DFT results

Within HSE06 on r²SCAN geometries, an O atom (bonded to 2 In and 2 Ga; 3.40 Å from the defect) at an O vacancy holding one H (charge +1; as H on metal; the missing O was bonded to 2 In and 1 Ga; nearest metals Ga at 1.9 Å, In at 2.0 Å, In at 2.1 Å, Ga at 3.4 Å and In at 3.6 Å) in amorphous indium-gallium oxide (2:1 In:Ga) (remark: such values missed their lab check; a learned potential made the glass) is found to have a nuclear quadrupole coupling constant C_Q of ¹⁷O of -2.85 MHz.